Formula, Theory, Remark, Mean lattice thermal conductivity at 300 K [W/(m K)], Lattice thermal conductivity across the c axis at 300 K [W/(m K)], Lattice thermal conductivity along the c axis at 300 K [W/(m K)], Mean lattice thermal conductivity at 300 K with a single isotope of each element [W/(m K)]
beta-germanium nitride, PBEsol, doubtful: two programs disagree under PBEsol, 47.48, 29.69, 83.05, 53.83